Calculated properties

According to PBEsol, a neutral native scandium interstitial in Sc2Pt4AlSi3 in P-4m2, tetragonal (40-atom supercell) has a density of states within about 0.4 eV of the Fermi energy of 0.508 states/eV per atom.
According to HISS, Cu4In in C2/c, monoclinic has a density of states within about 0.4 eV of the Fermi energy of 0.220 states/eV per atom.
At the r²SCAN+rVV10 level, RbMgRhCl6 in P312, trigonal shows a theoretical largest eigenvalue gap in the neighborhood of the Fermi level of 2.272 eV and a theoretical HOMO-LUMO energy gap ΔEHL of 2.272 eV.
According to PBEsol, a neutral Au-on-Mg antisite (next to 5 Au, 4 Mg and 4 Zr) in Mg3ZrAu2 in Pmc21 (24-atom cell, from the pure elements) has an E_form of -0.3 eV.
At the HSE06 level, the (100) surface of In2AlPSb2 in I-4m2 (6.6 Å film) shows a theoretical bandgap energy of 0.6 eV.
At the LDA level, an In2SnO5(001) slab in Cmcm, orthorhombic (t_film = 15.7 Å) (remark: doubtful: it includes the strain energy of another functional's geometry) shows a surface energy of 1.3 J/m2.
According to r2SCAN, the (001) surface of Ni8Al in I4/mmm (3.5 Å film) has a theoretical bandgap energy of 0.0 eV.
At the WC level, an indium-on-aluminum substitution in Ni4AlGe in Pmc21, orthorhombic (site fraction 1/4) shows a density of states within about 0.4 eV of the Fermi energy of 0.555 states/eV per atom.
According to r2SCAN, ZrIn2Al in I4/mmm has a lattice parameter a of 4.139 Å, a lattice parameter c of 9.634 Å, a theoretical density of 6.998 g/cm3, a mean nearest-neighbour distance of 2.927 Å and a closest atom–atom distance of 2.927 Å.
At the r2SCAN level, W substituting for Cu (site 1 of 2) in BaCu3O4 in Cmmm (1 in 12) shows a lattice parameter a of 5.599 Å, a lattice parameter b of 11.05 Å, a lattice parameter c of 3.990 Å, a mean dopant-site bond length (CN = 4) of 1.881 Å and a relative change in volume per atom of 3.276 %.
According to optB86b-vdW, an alpha-iron disilicide(110) slab (t_film = 11.4 Å) (remark: doubtful: it includes the strain energy of another functional's geometry) has a surface energy of 1.9 J/m2.
At the r²SCAN+SOC level, a palladium-on-ruthenium substitution in LaRuSi2 in P21/m, monoclinic (site fraction 1/8) shows a density of states within about 0.4 eV of the Fermi energy of 0.375 states/eV per atom.
According to sX-LDA, BaPbF6 (barium hexafluoroplumbate(IV)) in R-3, rhombohedral has a theoretical bandgap energy of 5.3 eV.
At the HSE06 level, a sulfur-on-antimony substitution in Ga4SnSb2Se in I-42m, tetragonal (site fraction 1/8) shows a theoretical largest eigenvalue gap in the neighborhood of the Fermi level of 0.429 eV and a theoretical HOMO-LUMO energy gap ΔEHL of 0.000 eV.
According to r²SCAN+D4, a neutral aluminum-site vacancy (site 2 of 2) in ZnAl2Se3Te in P1, triclinic (35-atom supercell) has a total magnetization of the cell of 1 Bohr magnetons and a maximum local spin moment of 0.307 Bohr magnetons.
At the HSE06 level, the (110) surface of Ta2WMo3N4 in P4mm (4.2 Å film) (remark: doubtful: it includes the strain energy of another functional's geometry) shows a surface energy of 2.2 J/m2.